Simulation summary

| Formula | Symmetry | Case | Theory | Bulk resistivity at room temperature [μΩ·cm] |
|---|---|---|---|---|
| V2SiSb3 | P-4m2 | on the lattice of Ti2SiSb3 | DFT-r2SCAN | 85.7 |